* PtCs<sub>4</sub>O<sub>4</sub> [I4/m, No. 87], (001) facet, 8.8 Å film: HSE06 hybrid DFT calculated lowest direct band-gap energy E<sub>dir</sub> 1.111 eV
* RaBiO2I [Cmcm], (100) surface, 12.3 Å film: HSE06 hybrid DFT calculated lowest direct band-gap energy E<sub>dir</sub> 2.382 eV